First-principles data

At the r²SCAN+SOC level, the (010) surface of TaNb2Mo3 (space group Amm2) (9.6 Å film) shows a density of states within about 0.2 eV of the Fermi level of 0.971 states/eV per atom.
According to DFT-LDA, neutral interstitial Cs in cesium magnesium zinc arsenide (CsMg₂Zn₂As₃) (space group P-4m2) (32-atom supercell, referenced to the pure elements) has a formation energy of 5.19 eV.
According to r²SCAN+D3(BJ)-ATM, Si replacing N (next to 1 Mg and 3 Sc) in magnesium scandium tin nitride (MgSc₆SnN₈) (space group P-42m) (substitution level 1/16) has a net spin moment of the cell of 1 μB and a largest spin moment on one atom of 0.303 μB.
According to PET-OMAD-S (machine-learned potential), YSc2Pd4Zn (space group R-3m) (remark: without LO-TO splitting) has a highest zone-center phonon frequency of 227 cm⁻¹.
At the DFT (PBEsol) level, a (001)-oriented surface of Ba-Pt-In compound BaPt₄In₆ (space group I-42m) (film 5.0 angstroms in thickness) shows a work function of 4.12 eV.
At the SevenNet-l3i5+D3(BJ) (machine-learned potential) level, the (101) surface of LaTaO4 (space group I41/a) (14.6 Å film) shows a surface energy of 1.10 J/m².
According to rVV10, an ultrathin sheet of W₄MoS₆Te₄ (space group Cm) (1L nanosheet) (remark: doubtful) has an electron affinity of 3.65 eV.
According to r²SCAN+rVV10, Pd replacing Cr in C15 NbCr₂ (space group Fd-3m) (substitution level 1/16) has a density of states within about 0.4 eV of the Fermi level of 1.033 states/eV per atom.
According to r²SCAN+D3(BJ)-ATM, Bi replacing Ti in Hf₂TiSiO₈ (space group I-4m2) (substitution level 1/4) (remark: doubtful: it includes the strain energy of another functional's geometry) has a substitution energy of 8.59 eV.
At the DFT (PBEsol) level, Ag₂SiSTe₂ (space group Cmc2₁) shows a calculated band gap of 0.34 eV.
According to DFT-LDA, Ga substituting for In in Ir3InAl2 (space group P4/mmm) (1 in 4) has a density of states within about 0.4 eV of the Fermi level of 0.245 states/eV per atom.
According to DFT-LDA, Sc replacing Sr in cesium strontium fluoride (CsSrF₃) (space group Pm-3m) (substitution level 1/8) (remark: doubtful: it includes the strain energy of another functional's geometry) has a substitution energy of 1.56 eV.
According to r2SCAN meta-GGA, N replacing P in Ga₄Al₂PAs₅ (space group R3) (substitution level 1/4) has a substitution energy of 1.31 eV.
According to DFT (PBEsol), a (100)-oriented surface of Ga₃N₂P (space group Imm2) (film 6.8 angstroms in thickness) has a surface energy of 1.07 J/m².
According to PET-OMat-S (machine-learned potential), a (100)-oriented surface of La-Pt-Zn compound LaPt₂Zn₄ (space group P4₂/mnm) (film 11.3 angstroms in thickness) has a surface energy of 1.23 J/m².
At the EAM (force field) level, a (010)-oriented surface of Ti-Al compound TiAl (space group Pmma) (film 17.4 angstroms in thickness) shows a surface energy of 1.13 J/m².
At the rVV10 level, neutral Cu at an interstitial site in PbBrI (space group R-3m) (24-atom supercell, referenced to the pure elements) shows a formation energy of 1.86 eV.
At the r²SCAN+D3(BJ) level, CaNbBi2O8 (space group Cmmm) shows a formation energy of -1.96 eV per atom.
According to SOGGA11, the Ti-Ir-In compound TiIr₂In (space group P4/mmm) has a density of states within about 0.4 eV of the Fermi level of 0.435 states/eV per atom.
At the DFT (PBEsol) level, the neutral Cu vacancy in Heusler TiCu₂In (supercell size: 32 atoms) shows a density of states within about 0.4 eV of the Fermi level of 0.523 states/eV per atom.
According to DFT (PBEsol), an ultrathin sheet of aluminum telluride (AlTe) has an ionization potential of 4.96 eV.
According to rMS-RPBEl, a (100)-oriented surface of Ca-Ag-In compound Ca₂Ag₃In₂ (space group C2/m) (film 5.1 angstroms in thickness) has a work function of 3.17 eV.
At the DFT (PBEsol) level, Ca2Ru3O8 (space group C2/m) (remark: doubtful) shows a lowest optical phonon at the zone centre (negative if imaginary) of 118.7 cm⁻¹.
At the r2SCAN meta-GGA level, strontium ruthenium iridium silicide (SrRuIrSi₂) (space group I-4m2) shows a lattice constant a of 4.182 Å and a lattice constant c of 10.34 Å.
According to rev-vdW-DF2, an ultrathin sheet of ZrTeSe₄ (space group C2/m) (N = 2 layers) has an ionization potential of 5.69 eV.
According to HSE03, the (101) surface of Sc5PtAu4 (space group P4/mmm) (13.2 Å film) has a work function of 3.54 eV.
At the HSE06 hybrid DFT level, a (100)-oriented surface of zirconium lead oxide (ZrPbO₄) (space group I4₁md) (film 10.4 angstroms in thickness) shows a surface energy of 0.98 J/m².
According to HSE06 hybrid DFT, Na replacing Sr in strontium nickel tantalum oxide (Sr₂NiTaO₆) (space group I4/m) (substitution level 1/8) (remark: doubtful: it includes the strain energy of another functional's geometry) has a substitution energy of 4.43 eV.
At the HSE12 level, indium cobalt nickel antimonide (In₂CoNiSb₂) (space group R3m) shows a calculated band gap of 0.00 eV.
According to MS-B86bl, Sb replacing Bi in Pt-In-Bi compound Pt₅InBi (space group P4/mmm) (substitution level 1/4) (remark: doubtful: it includes the strain energy of another functional's geometry) has a substitution energy of -1.01 eV.
At the PET-OMat-S+D3(BJ) (machine-learned potential) level, Cd₄MgSeTe₄ (space group P1) shows a volume of 33.0 Å³ per atom.
At the MACE-MPA-0 (machine-learned potential) level, the Ag-Sn compound Ag₅Sn (space group Cmmm) shows a formation energy of -0.01 eV per atom.